Calculated properties

Rh<sub>3</sub>Fe<sub>5</sub> [Im-3m] / r²SCAN / log moment slope with log volume 0.31 / hydrostatic bulk modulus 206 GPa
Pt<sub>2</sub>CaBa<sub>3</sub>O<sub>9</sub> [C2/c] / r²SCAN / log moment slope with log volume 0.03 / hydrostatic bulk modulus 95.9 GPa
FeScGe [I4/mmm] / r²SCAN / log moment slope with log volume 0.78 / hydrostatic bulk modulus 106 GPa
InTaTi<sub>2</sub> [P4/mmm] / r²SCAN / log moment slope with log volume 4.16 / hydrostatic bulk modulus 117 GPa
VTa<sub>5</sub>C<sub>6</sub> [C2/m] / r²SCAN / log moment slope with log volume 3.73 / hydrostatic bulk modulus 314 GPa
trigonal dichromium trisulfide / r²SCAN / log moment slope with log volume 0.41 / hydrostatic bulk modulus 73.9 GPa
Sr6TaO8 [Fm-3m] / r²SCAN / log moment slope with log volume -0.05 / hydrostatic bulk modulus 87.7 GPa
InMgSc<sub>2</sub> [Cmcm] / r²SCAN / log moment slope with log volume 0.92 / hydrostatic bulk modulus 63.2 GPa